Q: What does DFT (r2SCAN) give for a Si dangling bond (backed by two Si and one O) with added F near the interface of Al2O3 on Si(001) (0.6 Å into the Si from interface 1, the upper (001) face of Si against Al2O3) (remark: one site in one model; the site was built around H, so may be tight; a lower structure may be missing; not checked against measurements)?
A: The binding energy (positive = bound) relative to interstitial F located 8.0 Å into the Si, with the Fermi level at the Si valence band maximum is 2.45 eV, the binding energy relative to interstitial F at a depth of 8.0 Å in the Si (positive if bound) with the Fermi level at Si midgap is 3.16 eV and the energy released on capture of an interstitial F atom from 8.0 Å inside the Si (EC − EF = 0 in Si) is 3.07 eV.